Compound & Space group & System & Theory & Result \\
\hline
CaYC4 & Cmmm & +3% uniaxial strain along [001] & optB88-vdW & near-Fermi-level density of states (DOS, window half-width ≈ 0.2 eV) 0.157 states/eV per atom; energy difference ΔE with respect to the unstrained lattice 6.002 meV atom⁻¹; uniaxial normal stress (compression negative) 4.081 GPa \\
Ge$_2$Sn$_4$SiC & Amm2 & +1.6% strain applied along the [100] axis & HSE06 & near-Fermi-level density of states (DOS, window half-width ≈ 0.2 eV) 0.116 states/eV per atom; energy difference ΔE with respect to the unstrained lattice 1.432 meV atom⁻¹; uniaxial normal stress (compression negative) 1.186 GPa \\
PdCu & P-6m2 & - & PBEsol+SOC & near-Fermi-level density of states (DOS, window half-width ≈ 0.2 eV) 0.493 states/eV per atom \\
VIr3 & Pm-3m & - & PBEsol & near-Fermi-level density of states (DOS, window half-width ≈ 0.2 eV) 0.563 states/eV per atom; average Fermi velocity 4.709 10⁵ m/s \\
CdCuZn2 & P4/mmm & - & LDA & near-Fermi-level density of states (DOS, window half-width ≈ 0.2 eV) 0.224 states/eV per atom \\
Cu$_2$Te$_2$S & C2/m & +3% isotropic strain within the (001) plane & HSE03 & near-Fermi-level density of states (DOS, window half-width ≈ 0.2 eV) 0.337 states/eV per atom; energy difference ΔE with respect to the unstrained lattice 6.114 meV atom⁻¹; average in-plane stress (σ$_{xx}$ + σ$_{yy}$)/2 (tensile > 0) 1.271 GPa \\
WAlO$_4$ & Cmmm & - & PBEsol & near-Fermi-level density of states (DOS, window half-width ≈ 0.2 eV) 0.206 states/eV per atom \\
HfWGe2Si2 & P4mm & - & rev-vdW-DF2 & near-Fermi-level density of states (DOS, window half-width ≈ 0.2 eV) 0.287 states/eV per atom \\
3R-NbS2 & R3m & +2.25% shear strain between [11-20] and [1-100] & LDA & near-Fermi-level density of states (DOS, window half-width ≈ 0.2 eV) 0.875 states/eV per atom; average Fermi velocity 2.565 10⁵ m/s; energy difference ΔE with respect to the unstrained lattice 1.825 meV atom⁻¹; shear stress 1.452 GPa \\
Ta3Pt & Pm-3n & - & TM & near-Fermi-level density of states (DOS, window half-width ≈ 0.2 eV) 1.235 states/eV per atom \\
Zn3Ga2 & P-3m1 & - & WC & near-Fermi-level density of states (DOS, window half-width ≈ 0.2 eV) 0.318 states/eV per atom \\
MnPd$_2$Pb & Fm-3m & in the MnPd$_2$Sn lattice & r2SCAN & near-Fermi-level density of states (DOS, window half-width ≈ 0.2 eV) 0.391 states/eV per atom; average Fermi velocity 8.032 10⁵ m/s; near-E$_F$ spin polarization -6.08 %; max. atomic spin moment m$_s$ 4.286 μ_B \\